| Formula | Space group | Case | Theory | Remark | Result |
|---|---|---|---|---|---|
| rutile GeO2 | P42/mnm | N on O's site next to interstitial H, charge 0, atom: O with 3 Ge at 1.89 to 1.94 Å, 2.0 Å from the defect | r2SCAN meta-GGA | - | O Bader charge q (ground state) -1.30 e; change in O Bader charge relative to the perfect crystal -0.01 e |
| 4H-SiC | P63mc | Cr on Si's site, 4H polytype, charge +1, spin 1/2, on the hexagonal site of Si, about C1 symmetry, nucleus: Cr with 4 C at 1.89 to 1.90 Å, part of the defect and with the most spin | PBEsol on HSE06 geometries | transition-metal guests' couplings missed their lab check; the orbital term is left out, and may be large | A_iso(⁵³Cr) 17.4 MHz; b(⁵³Cr) (hyperfine convention A∥ = a_iso + 2b) 15.0 MHz |
| Al2O3 (amorphous, 7.2 surface OH per nm²) | - | Ta atom (bonded to 5 Cl, and to O of the surface) of intact adsorbed TaCl5, 0.90 nm⁻² coverage | HSE06 ΔSCF on r2SCAN+rVV10 geometries | not checked against measurements; one small patch, and a learned potential made the glass; the surface is metastable, as it has a lower form; a bond of the surface opens; less sure for a transition metal in a compound | Ta 4f7/2 chemical shift referenced to the tantalum atom bonded to 5 Cl in the free TaCl5 molecule -2.59 eV |
| monoclinic HfO2 | P21/c | C on O's site next to C on O's site, in its lowest form at each charge | HSE06 hybrid DFT | the supercell may bias an open shell's anisotropy; its two charges lie on unlike sites or axes; a charge isn't stable at this strain; not checked against measurements | CTL (+1/0) referenced to the valence band edge, cell volume changed hydrostatically by +1.5% 3.572 eV |
| w-Zn0.67Mg0.33O with 12.5% Al and 6.25% compensating vacancies on the cation sublattice | - | cell and ions relaxed to zero stress, single Zn23Mg16Al6O48 SQS cell | r2SCAN meta-GGA | the same calculation in r2SCAN+rVV10 missed its lab check | electronic dielectric constant in the basal plane 3.33; high-frequency dielectric constant parallel to the c axis 3.40 |
| H-terminated Si0.5Ge0.5(100)-(2×1) (one H per dimer atom) | - | Cl atom (bonded to Ge of the surface) of reacted SOCl2 (split into ClOS (on Si) and Cl (on Ge)), 0.82 nm⁻² coverage | PBEsol ΔSCF on r2SCAN+rVV10 geometries | not checked against measurements; one random arrangement of the alloy; other products may be lower | Cl 2p3/2 binding energy shift relative to Cl bonded to S in gas-phase SOCl2 -3.10 eV |
| amorphous SiO2 with 4.1 OH per nm² | - | reaction [C2H2N3]* + MoO2Cl2 → Cl* + [C2H2N3]MoO2Cl at a full inhibitor layer of 1,2,4-triazole (bound by triazole + OH* → C2H2N3* + H2O; 3.4 per nm²), 1.45 nm² cell, gas at 10 Pa | transition-state theory on rev-vdW-DF2//r2SCAN+rVV10 | not checked against measurements; from a constrained structure, not a true saddle; one patch of a glass that a learned potential made; the slab has a lower form; with estimated vibrations | Arrhenius activation energy at 400 °C, relative to the adsorbed state 1.76 eV; common logarithm of the forward reaction rate coefficient (per second, from the adsorbed state) at 400 °C 0.0; log10(k_rev/s⁻¹) at 400 °C 5.8; log10 γ (γ = reaction probability per collision) at 400 °C -11.2 |
| CH adsorbed on Hf/N-terminated HfN(100) | - | - | rev-vdW-DF2 | the program warned about an electronic state | closest C(ads)–N(surf) contact 1.49 Å; closest C(ads)–Hf(surf) contact 2.30 Å; internal C-H bond length of the adsorbate 1.11 Å |
| Si dangling bond backed by two O and one Si near the SiO2/Si(001) interface (model 2) | - | 0.9 Å into the amorphous SiO2 from interface 1, total charge 0, reaction: Si-H + HF → Si-F + H2 | r2SCAN meta-GGA | one path at one site in one model; the reactants have a lower arrangement; only H's modes are counted; not checked against measurements | zero-point energy of the transition state minus that of the reactant state, with hydrogen -0.097 eV; zero-point energy of the transition state minus that of the reactant state, with deuterium -0.069 eV; ΔE_ZPE,rev (H) 0.081 eV; ZPE(transition state) − ZPE(final state) for deuterium 0.057 eV; ZPE(final state) − ZPE(initial state), H isotope -0.178 eV; ZPE correction to the reaction energy (D) -0.126 eV |
| ZrO2:Sr (Pca2₁, 3.12% cation-site substitution, 1.56% of O sites vacant for charge balance) | - | (001) film, -1% biaxial strain, Zr31SrO63 SQS cell, single domain, axis 1 = long axis, axis 3 ∥ P (fluorite reference) | r2SCAN+rVV10 | not checked against measurements | C11 394 GPa; C22 364 GPa; C33 372 GPa; C23 127 GPa; C13 122 GPa; C12 164 GPa |
| V_Se–V_Se (adjacent, opposite faces) in free-standing 1T-PtSe2 monolayer | - | - | HSE06 hybrid DFT | depends on the cell's size; a hybrid suits the metal reservoir poorly; not checked against measurements | E^f[X^0] with μ_Se fixed at bulk elemental Se 4.62 eV; defect formation energy in the neutral charge state, Pt-rich limit 3.06 eV; defect formation energy in the neutral charge state, Se-rich limit 4.62 eV |
| a-Ga2O3 | - | metal with a share of the trapped electrons at an O vacancy holding one H (charge -1; with two electrons trapped on metals) | r2SCAN ΔSCF | not checked against measurements; a learned potential made the glass; without the cell's charged background, about 0.2 eV higher per unit of positive charge; some sites include a lasting rearrangement of the glass; most sites are probably less stable than at charge +1 | avg. ΔBE(Ga 2p) (22 Ga sites, vs. mean Ga BE of the defect-free film) -0.39 eV; lower end of the range of Ga 2p binding-energy shifts ΔEb at 22 Ga sites (zero at the Ga mean of the film without defects) -1.34 eV; Ga 2p core-level binding energy shift relative to the Ga average in the defect-free film (maximum over 22 sites where the atom is Ga) -0.02 eV |
| cubic gallium phosphide | - | Zn–O complex (Zn_Ga–O_P), charge 0, C3v symmetry, local vibrational mode: the 2nd highest of 2, in a phonon gap | PBEsol at r2SCAN's lattice | its lab check passed, but had no case like this | harmonic mode frequency ω (64-site supercell, Brillouin zone sampled at one point) 267 cm-1 |
| zincblende gallium arsenide | F-43m | vacancy–Si complex (Va_As–Si_As), charge +2, atom: Ga with 1 Si at 2.33 Å and 2 As at 2.41 Å, 2.3 Å from the defect | PBEsol ΔSCF on r2SCAN geometries | such values missed their lab check, which had only other elements; one k-point can split like atoms by about 0.3 eV | EB(Ga 2p) − EB(Ga 2p, perfect crystal) 0.43 eV |
| amorphous In-Ga-Zn oxide (In:Ga:Zn = 1:1:4) | - | Zn atom (bonded to 4 O; 3.49 Å from the defect) at an O vacancy holding one H (charge -1; as H on metal; the missing O was bonded to 1 In, 1 Ga and 1 Zn; nearest metals Ga at 2.0 Å, In at 2.1 Å, Zn at 2.4 Å, In at 3.2 Å and Zn at 3.5 Å) | LAK on r2SCAN geometries | such values missed their lab check; a learned potential made the glass; it may ionize in a larger cell; metals trap two of the electrons, and in HSE06 such forms are almost never as stable as charge +1 | nuclear quadrupole coupling constant C_Q of ⁶⁷Zn -28.5 MHz |
| indium antimonide-I | - | Al at an interstitial site (Al_i), dopant-favourable growth limit, μ_Al − μ_Al(elemental) = -0.07 eV | r2SCAN+rVV10 with HSE06 band edges + a hydrogenic model with r2SCAN's band mass | an unsure finite-size correction; a lower state may be missing; not checked against measurements | formation energy (charge 0, Fermi level at VBM) 1.79 eV |
| vacuum-separated Hf0.5Zr0.5O2 (001) slab containing 6 cation planes and constructed from the tetragonal structure (space group P42/nmc) | - | alternating Hf/Zr planes, coverage of 2 O_ads (peroxo) per 26 Å² per side, indexed to a 3.6 × 3.6 × 5.2 Å cell | r2SCAN+rVV10 | not checked against measurements | effective CN in cation plane 1, numbered from the surface inward and averaged over both faces 6.5; effective CN in cation plane 2, numbered from the surface inward and averaged over both faces 6.2; effective CN in cation plane 3, numbered from the surface inward and averaged over both faces 6.5 |
| wurtzite AlN alloyed with Zn and Ti at 8.33% and 8.33% of the cation sites, respectively | - | (0001)-oriented film at +3% biaxial strain, single Al40Zn4Ti4N48 special quasirandom structure | r2SCAN+rVV10 | - | N effective coordination number 3.9; average length of bonds to N 1.926 Å |
| Ge(111) with top-site H termination (one H per top Ge atom) and 7.2 I per nm² substituted for H | - | removal of one surface atom as GeI(g), A = 1.25 nm² per surface cell | HSE06//r2SCAN+rVV10 | not checked against measurements; an upper bound | E_rem, lowest value among the sites found, any ligands sourced from the surface 4.09 eV |
| surface reaction Zn(C2H5)F_ads → Zn(C2H5)_ads + F_ads on single-crystal Mo(110) | - | - | harmonic transition-state theory on optB88-vdW//rev-vdW-DF2 | the same calculation in rev-vdW-DF2 missed its lab check on barriers; no saddle, as the path falls straight to the products | log10 of the site-normalized backward rate constant in s⁻¹ at unit coverages, 300 °C 7.9; log10 of the reactive sticking probability at 300 °C 0.0 |
| zirconia (ZrO2) | Pca21 | substitutional S impurity at the O site (S_O), Wyckoff 4a site, coordinated by 3 Zr and 1 O, mean neighbour distance 2.23 Å | r2SCAN with HSE06 band edges | the host's gap may be too narrow; the carriers probably lie mostly on the host's atoms | (+2/0) level relative to the valence band maximum 1.87 eV; (+2/0) level's depth below the conduction band minimum 3.63 eV |
| cluster of 6 Ru atoms on Co(0001) | - | most stable structure located, not reacted with the substrate | r2SCAN+rVV10 | this method missed its lab check; a larger cell may hold a lower, longer shape; its magnetic state differs between methods | binding energy per atom relative to isolated adatoms (positive = bound) 0.51 eV; energy required to detach a single atom from the cluster onto the bare surface as an isolated adatom 0.94 eV; energy per atom relative to the bulk metal 1.24 eV; per-atom atomisation energy of the adsorbed cluster into gas-phase atoms, leaving the clean slab 5.43 eV; fragmentation energy into adsorbed clusters of 4 and 2 atoms 1.24 eV; fragmentation energy into adsorbed clusters of 3 and 3 atoms 1.42 eV |
| clean GaN(0001) with a 2×2 Ga-adatom reconstruction | - | reaction GeH4(g) → GeH3* + H* (dissociative adsorption; GeH3 goes to the Ga rest atom and H to the Ga adatom) at an adatom and the nearest rest atom (bare Ga and bare Ga), lateral cell area of 1.05 nm² | RPBE//r2SCAN+rVV10 | not checked against measurements | pre-reaction adsorption energy, negative when bound 0.11 eV; reaction energy relative to the separated reactants -0.85 eV |
| gas-phase ion-pair formation e⁻ + In(NMe2)3 → In(NMe2)2⁺ + NMe2⁻ + e⁻ | - | - | B2GP-PLYP-D3(BJ)//ωB97X-D3(BJ) | not checked against measurements; a ground state's spin is unsure | thermodynamic energy threshold E_thr at 0 K 8.20 eV |
| Ir(111), with a quarter layer of O in fcc hollows (2×2) | - | C atom (bonded to 3 H and Si; C-Si 1.86 Å; one of 3 alike) of intact adsorbed SiMe4, coverage 0.98 per nm² | r2SCAN on r2SCAN+rVV10 geometries | - | ground-state q_Bader(C) -0.73 e; spread of the C 1s initial-state shifts across like atoms (highest minus lowest) 0.16 eV |
| dissociative attachment of a free electron to NbOF3 (gas phase, products NbOF2⁻ and F) | - | - | PBE0-D3(BJ)//ωB97X-D3(BJ) | not checked against measurements | thermodynamic energy threshold E_thr at 0 K 4.68 eV |
| the aqueous reaction Si(NH2)2(NHSiH3)2 + H3PO4 → SiH3(NH2) + Si(NH2)2(NHSiH3)(OP(O)(OH)2) | - | undissociated molecules at 1 mol/L in pure water, no explicit solvent | LC-ωPBE-D3(BJ)/SMD//B3LYP-D4 | checked against only a few measurements | reaction free energy at 25 °C -69.9 kJ mol⁻¹ |
| gas-phase dissociation Ru(allyl)Br(CO)⁻ → Ru(allyl)Br⁻ + CO | - | - | ωB97M-V//ωB97X-D3(BJ) | not checked against measurements; far from the other functionals | fragmentation energy at 0 K 1.80 eV |
| Si(100)-(2×1) with one OH and one H coadsorbed on each dimer in a non-alternating arrangement along the row | - | surface O atom (bonded to H, and to B of the adsorbate; donating an H bond to O; 0.7 Å above the adsorbate-free surface's top heavy atom) beside reacted BCl3 (split into BCl2HO (with OH from the slab, with no bond to the surface) and Cl (on Si)), 0.85 nm⁻² coverage | PBEsol ΔSCF on r2SCAN+rVV10 geometries | its lab check passed, but had no case like this; other products may be lower | O 1s BE (vs. E_vac of the adsorbate-free surface, one-point calibration to experiment) 537.01 eV |
| CF2C(O)CHC(CF3)O adsorbed on Al-terminated θ-CuAl2(001) | - | - | optB88-vdW//rev-vdW-DF2 | the same calculation in rev-vdW-DF2 missed its lab check | formation energy ΔEf with respect to gaseous H2O, CH4, HF and H2 5.72 eV |
| gas-phase ion-pair formation e⁻ + Te(OH)(OMe) → Te(OMe)⁺ + OH⁻ + e⁻ | - | - | PBE0-D3(BJ)//ωB97X-D3(BJ) | not checked against measurements | thermodynamic energy threshold E_thr at 0 K 9.48 eV |
| CsCl-type AlSc | - | - | RPBE | not checked against measurements | electron-phonon mass enhancement parameter λ 0.183; transport EPC constant λtr 0.213; logarithmically averaged phonon energy ħω_log 17.0 meV |